Computed values

crystal; system; method; remark; result
CH-covered Al/Cu-terminated θ-CuAl₂(101) surface; supercell area of 1.41 nm²; optB88-vdW//rev-vdW-DF2; "not checked against measurements; the surface itself rearranges"; "mean formation energy per adsorbate (4.3 per nm², against CH4(g) and H2(g)) 1.50 eV; mean formation energy per adsorbate (6.4 per nm², against CH4(g) and H2(g)) 1.50 eV"
RhCp/Rh(100); supercell area of 1.16 nm²; r2SCAN+rVV10//rev-vdW-DF2; "not checked against measurements; at best metastable in rev-vdW-DF2"; mean formation energy per adsorbate (5.2 per nm², against Rh(s), CH4(g) and H2(g)) 5.73 eV